{"formula": "InIrRhTi", "sg": "I-4m2", "case": "+1% biaxial strain in the (001) plane", "xc": "DFT (r2SCAN)", "lowest ω_opt(Γ) (< 0 if imaginary) [cm-1]": 135.3}
{"formula": "Mg3Hg2ZnS6", "sg": "P3m1", "xc": "DFT (r2SCAN)", "lowest ω_opt(Γ) (< 0 if imaginary) [cm-1]": 19.41}
{"formula": "VSe2", "sg": "Pbca", "xc": "DFT-PBEsol", "lowest ω_opt(Γ) (< 0 if imaginary) [cm-1]": 48.10}
{"formula": "CuPt-ordered AlInP2", "sg": "R3m", "case": "-1% biaxial strain in the (0001) plane", "xc": "GFN1-xTB (tight binding)", "lowest ω_opt(Γ) (< 0 if imaginary) [cm-1]": 50.20}
{"formula": "CaH6IrK", "sg": "F-43m", "xc": "DFT-PBEsol", "lowest ω_opt(Γ) (< 0 if imaginary) [cm-1]": 129.4, "⟨ε_∞⟩": 3.844, "polarization-averaged long-wavelength refractive index": 1.961, "birefringence Δn (n_e − n_o)": 0.000}
{"formula": "Mg6O8Ti", "sg": "Fm-3m", "xc": "DFT (r2SCAN)", "lowest ω_opt(Γ) (< 0 if imaginary) [cm-1]": 195.8}
{"formula": "Ga5InSb6", "sg": "P3m1", "case": "-1% biaxial strain in the (10-10) plane", "xc": "DFT (r2SCAN)", "lowest ω_opt(Γ) (< 0 if imaginary) [cm-1]": 26.93}
{"formula": "Ag4CaPd", "sg": "F-43m", "xc": "DFT-PBEsol", "lowest ω_opt(Γ) (< 0 if imaginary) [cm-1]": 36.19}